InIr$_{4}$Sb$_{3}$Sr$_{2}$ in C222, point defect Ge$_{\mathrm{Sb}}$ (4-fold site), substituted fraction x = 1/9 by GGA-PBEsol → density of states within about 0.4 eV of the Fermi level 0.553 states/eV per atom
F$_{6}$OsRb$_{2}$ in P-3m1, neutral point defect F$_{\mathrm{i}}$, calculated in a cell of 27 atoms by GGA-PBEsol → density of states within about 0.4 eV of the Fermi level 0.417 states/eV per atom, spin polarisation near the Fermi level -84.48 %, net spin moment of the cell 5 μB, largest spin moment on one atom 1.212 μB